Q: What does r2SCAN+rVV10 give for Cu₂KAs₂ (I4/mmm, no. 139)?
A: The average volume per atom is 18.4 Å^3/atom.

Task: estimate the r2SCAN+SOC result for In₃MgBa₂ (Cm, no. 8).
Answer: formation energy from the elements -0.55 eV atom⁻¹

Task: estimate the PBEsol result for Pb3CdSn2Te6 (Amm2).
Answer: average volume per atom 31.7 Å^3/atom

Q: What does PBEsol give for BeCdZn2Te4 (Cm)?
A: The lowest zone-centre optic mode frequency (negative when imaginary) is 36.57 cm-1, the ⟨ε_∞⟩ is 8.644 and the long-wavelength index of refraction (isotropic average) is 2.940.

Q: What does r2SCAN give for chalcostibite copper antimony disulfide (-1% uniaxial strain along [001])?
A: The strain-induced change in total energy is 0.352 meV atom⁻¹ and the axial stress under uniaxial loading (tensile positive) is -0.545 GPa.

Q: What does rigid-ion Morse (force field) give for LiScSn2O6 (R3) (+2.4% uniaxial strain along [0001]) (remark: without LO-TO splitting)?
A: The highest phonon wavenumber at q = 0 (without LO–TO splitting) is 776 cm-1.

Q: What does SevenNet-l3i5+D3(BJ) (machine-learned potential) give for NbNaRb₂O₄ (I4̄2m, no. 121)?
A: The elastic stiffness constant C11 is 33.88 GPa, the elastic stiffness constant C12 is 28.31 GPa, the elastic stiffness constant C13 is 32.46 GPa, the elastic stiffness constant C33 is 90.14 GPa and the elastic stiffness constant C44 is -6.93 GPa.

Q: What does PBEsol give for TaTiB₂ (Amm2, no. 38)?
A: The density of states within about 0.2 eV of the Fermi energy is 0.382 states/eV per atom, the average Fermi velocity is 4.628 10⁵ m/s, the arithmetic mean of the Voigt and Reuss shear moduli is 210.7 GPa, the E_Hill is 498.1 GPa, the isotropically averaged Drude plasma energy is 4.835 eV and the bulk resistivity × MFP, directional mean is 11.01 10⁻¹⁶ Ω m².

Task: estimate the r2SCAN result for Al2TaC3 (P-3m1).
Answer: density of states within about 0.2 eV of the Fermi energy 0.278 states/eV per atom, arithmetic mean of the Voigt and Reuss shear moduli 118.3 GPa, E_Hill 303.5 GPa, elastic stiffness constant C11 435.9 GPa, elastic stiffness constant C12 140.2 GPa and elastic stiffness constant C13 131.6 GPa

Task: estimate the MS2 result for Hg₄Se₃S (Amm2, no. 38).
Answer: average volume per atom 29.9 Å^3/atom

Task: estimate the PBEsol result for KRbLaYTeS3 (Pm).
Answer: calculated band gap E_g 1.70 eV

Task: estimate the r2SCAN+D3(BJ) result for LiZrSe2 (P-3m1).
Answer: average volume per atom 19.7 Å^3/atom